DFT results

PET-OMat-S (machine-learned potential) gives ordered Hf0.5Zr0.5NiSn (R3m, #160) a softest optical mode frequency at q = 0 (negative if unstable) of 111.3 cm^-1.
HSE06@PBE predicts that the alpha-quartz O2Si (0001) surface (film 9.1 angstroms in thickness) has a calculated E_g of 5.6 eV. In the lab, bulk O2Si (quartz, P3121) shows a band gap of 9.0 eV (approximate).